compound & system & theory & remark & result \\
\hline
reaction Ni(dmap)2* → Ni(dmap)* + dmap* on Al/Ni-terminated NiAl(110) precovered with 12.2 Al per nm² & 1.64 nm² cell, dmap: 1-dimethylamino-2-propoxide & r2SCAN+rVV10//rev-vdW-DF2 & the same calculation in rev-vdW-DF2 missed its lab check on clean surfaces' barriers; the clean surface was searched harder than the layer; the saddle is mainly another motion than the bond's breaking; DFT didn't follow the whole path; the clean surface's value is doubtful; further bonds break past the saddle; it binds differently on the clean surface & energy of the transition state less that on the clean surface, both relative to the gas -1.26 eV \\
the reaction N2O* → N2* + O* on Ru(0001) precovered with 9.8 O per nm² & 1.02 nm² cell & harmonic transition-state theory on optB88-vdW//rev-vdW-DF2 & the same calculation in rev-vdW-DF2 missed its lab check on clean surfaces' barriers; the barrier may be too high, as the path starts above the reactants' lowest state & log10 of the forward rate constant in s⁻¹ (200 °C) 8.7; log10 of the forward rate constant in s⁻¹ (300 °C) 9.3; log10 of the forward rate constant in s⁻¹ (400 °C) 9.7; log10 of the backward rate constant in s⁻¹ (300 °C, per site at unit coverages) -10.7; log10 of the reaction probability per collision from the gas (300 °C, if the layer doesn't block it) -0.4 \\